formula, space group, case, method, remark, result
isolated Co adatom at the B-type step (triangular microfacet) on Ag(111), -, -, r²SCAN+rVV10, -, distance to the nearest Ag atom at the step's foot 2.54 Å; q_Bader at the step foot 0.24 e; size of the Hirshfeld local spin moment at the step foot 2.11 Bohr magnetons
a regular Si-O bond near the interface of SiO2 on Si0.75Ge0.25(001) strained to Si, -, "0.6 Å into the Si0.75Ge0.25 from interface 1, total charge 0, reaction: Si-O + NH3 → Si-NH2 + H-O", HISS + transition-state theory with a kT/h prefactor, one path at one site in one model; the bonds that change differ from those named; not checked against measurements, "log10 of the ZPE-corrected forward rate constant in s⁻¹ at 125 °C -8.3; log10 of the ZPE-corrected forward rate constant in s⁻¹ at 400 °C 0.6; log10 of the backward rate constant in s⁻¹, including ZPE correction, at 125 °C 10.6; log10 of the backward rate constant in s⁻¹, including ZPE correction, at 400 °C 11.8"
tetragonal strontium titanium trioxide, I4/mcm, "ruthenium substitutional on titanium (RuTi), charge +2, spin 1, about C1 symmetry, nucleus: Ru with 6 O at 1.86 to 1.97 Å, part of the defect and with the most spin", r²SCAN on HSE06 geometries, "transition-metal guests' couplings missed their lab check; some of the distortion may be the host's own; the orbital term is left out, and may be large", A_iso(¹⁰¹Ru) 62.8 MHz; ¹⁰¹Ru anisotropic hyperfine constant b (A∥ = a + 2b) -13.6 MHz
La2O3 (lanthanum sesquioxide), P-3m1, "A-type phase, stretched along [2-1-10] under uniaxial stress", r²SCAN, not checked against measurements; in r2SCAN an instability sets in before the peak, ε_eng at peak tensile stress 25 %
amorphous Al2O3/amorphous InGaZn4O7 heterostructure, -, "O vacancy (charge 0; 1.4 Å into the amorphous InGaZn4O7 from the interface; nearest its centre are Zn at 1.7 Å, Zn at 1.8 Å and In at 2.2 Å) in a stack", PBEsol on HSE06 geometries, atoms' shifts narrowly missed their lab check; one small model of the interface, "defect-induced O 1s core-level binding-energy shift without final-state effects, for an individual atom 2.9 Å from the defect centre 0.18 eV; defect-induced O 1s XPS binding energy shift in the initial-state approximation for the one atom of the lower-valued of 2 types located 3.1 Å from the center of the defect 0.02 eV; initial-state contribution to the defect-induced O 1s binding-energy shift ΔE_B of an individual atom 3.1 Å from the defect center (algebraically higher of 2 distinct shifts at that distance) 0.21 eV; defect-induced O 1s XPS binding energy shift in the initial-state approximation for the one atom of the lower-valued of 2 types located 3.2 Å from the center of the defect -0.08 eV; initial-state contribution to the defect-induced O 1s binding-energy shift ΔE_B of an individual atom 3.2 Å from the defect center (algebraically higher of 2 distinct shifts at that distance) 0.05 eV; defect-induced Al 2p core-level binding-energy shift without final-state effects, for an individual atom 3.3 Å from the defect centre 0.06 eV"
bare (001) surface of β-Mo2N, -, "etch step *NH2 + *NH → *N + NH3(g) (NH3 forming from NH2 and a neighbouring NH; once the site has reacted with 3 HCl), cell area 1.44 nm²", r²SCAN+rVV10, "not checked against measurements; r2SCAN+rVV10's magnetism here may be an artefact; the initial surface may have a lower form; the surface is metastable, as it has a lower form", reaction energy including product desorption 1.73 eV
non-crystalline ZrF4, -, "reaction Zr* + 4 F* + 3 HBr(g) → Zr vacancy + ZrFBr3(g) + 3 HF(g) at a top Zr atom (originally bonded to 6 F), cell area 1.39 nm²", rev-vdW-DF2//r²SCAN+rVV10, r2SCAN+rVV10 missed its lab check on which materials etch; one site of one small amorphous model, ΔE_rxn per atom removed (overall reaction) 3.05 eV
CH3CH2I adsorbed on the Mo(110) surface precovered with 8.9 × 10^14 Cl atoms/cm², -, A = 1.12 nm², rev-vdW-DF2, this method missed its lab check on clean surfaces; it binds differently on the clean surface, coverage-induced change in adsorption energy from the clean surface (positive if weaker) 1.08 eV
alpha-Al2O3, R-3c, "Ga on Al's site next to Ga on Al's site, charge +1, spin 1/2, about C1 symmetry, nucleus: Ga with 6 O at 1.87 to 2.15 Å, part of the defect, 2.15 Å from the atom with the most spin", HSE, the isotropic part lacks core polarization, ⁶⁹Ga principal hyperfine coupling constant (smallest in magnitude) -16.7 MHz; intermediate-magnitude principal value of the ⁶⁹Ga hyperfine tensor -17.5 MHz; gallium-69 hyperfine parameter along the principal axis of strongest coupling -17.8 MHz
"initially bare rutile TiO2(110), after adsorbing 7.8 HBr per nm²", -, "reaction HBr(g) → HBr(surface, split or whole), 1.15 nm² cell", HSE06//r²SCAN+rVV10, "not checked against measurements; a rebuilt layer, which a real surface needn't reach; sensitive to the slab's thickness", "integral reaction energy at this coverage, averaged from zero coverage -0.51 eV; mean energy of reaction for raising the coverage from 5.2 per nm² to this value -0.01 eV"
non-crystalline Ga-Zn oxide of metal composition Ga:Zn = 2:1, -, "Ga atom (bonded to 4 O; 3.33 Å from the defect) at an O vacancy holding two H (charge 0; as two H on metals; the missing O was bonded to 3 Ga; nearest metals Ga at 1.8 Å, Ga at 2.1 Å, Ga at 2.2 Å, Zn at 3.4 Å and Ga at 3.5 Å)", r²SCAN, such values missed their lab check; a learned potential made the glass, ⁷¹Ga quadrupolar coupling constant C_Q 17.4 MHz; quadrupolar asymmetry 0.54
gaseous SiMe3Br, -, name: bromotrimethylsilane, binary-encounter-Bethe (BEB) theory on G0W0 levels//ωB97X-D3(BJ), not checked against measurements, Maxwellian-averaged ionization rate coefficient at an electron temperature of 2 eV 4e-16 m³/s; Maxwellian-averaged ionization rate coefficient at an electron temperature of 3 eV 3.6e-15 m³/s; Maxwellian-averaged ionization rate coefficient at an electron temperature of 5 eV 2.4e-14 m³/s; Maxwellian-averaged ionization rate coefficient at an electron temperature of 10 eV 1.3e-13 m³/s
fluorine-assisted abstraction BH3* + F* → BH2* + HF* on Ir(211) precovered with 12.8 F per nm², -, A = 1.09 nm², RPBE//rev-vdW-DF2, "not checked against measurements; the layer rearranges into a higher form than its reference, and a lower one may exist; a bond is so stretched that an adsorbate may be little more than its pieces; an adsorbed state may be short-lived", "surface reaction energy ΔE, each adsorbate in its own cell 0.00 eV"
clean (10-10) facet of GaN, -, "etch step *GaBr + HBr(g) → *GaBr-Br + H (on 1 N), where Br is shared with Ga (HBr splitting its H-Br bond; once the site has reacted with 1 HBr), in-plane cell area of 0.99 nm²", r²SCAN+rVV10, not checked against measurements, adsorption energy E_ads before reaction (negative = exothermic) -0.82 eV
4H-carborundum, -, "tungsten substitutional on silicon (WSi), 4H, Si(k) site, charge state +1, 1 unpaired electron, free-carrier scattering neglected, defect concentration 1×10²⁰ cm⁻³, directionally averaged", r²SCAN + T-matrix and Boltzmann transport, "this method missed its lab check on dopants that give free carriers; leaves out scattering by the defect's spin or reorientation; rough, as its electronic state depends on the k-points", LTC at 300 K with the defect modelled solely by its mass difference ΔM 142 W/m·K
RhAl, Pm-3m, "Ta migration by the vacancy mechanism, on Rh's site, paired with a vacancy of Rh", PBEsol on r²SCAN geometries, not checked against measurements; an upper bound; activation energies built on it missed their lab check, "migration energy for three-dimensional diffusion 3.61 eV; highest transition-state energy among the impurity hops, referenced to the ground-state impurity–vacancy complex 2.85 eV"